Computed values

[DFT (r2SCAN)] melt-quenched amorphous InGaZnO4 (quench rate 270 K/ps), Ga atom (neighbours O at 1.84, 1.86, 1.87 and 1.97 Å; nearest metal Zn at 2.90 Å; 1.86 Å from the defect) at an O vacancy (charge +1; the missing O was bonded to 2 In, 1 Ga and 1 Zn; nearest metals Ga at 1.9 Å, Zn at 2.0 Å, In at 2.2 Å, In at 2.3 Å and In at 3.7 Å) (remark: not checked against measurements; a learned potential made the glass; it may ionize in a larger cell; this method's Ga and In couplings were 30 to 70% too small in two measured radicals; the isotropic part lacks core polarization; this form is never the stable one in HSE06): isotropic ⁶⁹Ga hyperfine coupling = 232 MHz, principal ⁶⁹Ga hyperfine value (smallest in size) = 224 MHz, principal ⁶⁹Ga hyperfine value (middle in size) = 224 MHz, principal ⁶⁹Ga hyperfine value (largest in size) = 249 MHz